Simulation summary

When a Ga atom (bonded to 4 O at 1.82 to 1.95 Å) in amorphous indium gallium oxide with an atomic In:Ga ratio of 3:1 (melt-quench model no. 7, without defects) is calculated with LAK on r²SCAN geometries (remark: such values missed their lab check; a learned potential made the glass), the ⁷¹Ga quadrupole coupling constant (C_Q) is 23.8 MHz.
We ran DD-PBE0 on HSE06 geometries on a C-on-N substitution adjacent to a Mg-on-Al substitution in wurtzite AlN in P6₃mc, #186 (charge +1, spin 1/2, about C1 symmetry, nucleus: N with 1 C at 1.59 Å and 3 Al at 1.83 to 1.99 Å, 1.59 Å from the atom with the most spin) (remark: this charge is never the stable one) and found that its isotropic part of the nitrogen-14 hyperfine tensor is 1.92 MHz, its axial part b of the ¹⁴N hyperfine interaction (A∥ = a_iso + 2b) is 5.07 MHz, its e²Qq/h (¹⁴N) is 4.34 MHz and its spin density integrated over the atom's Voronoi cell is 0.083 electrons.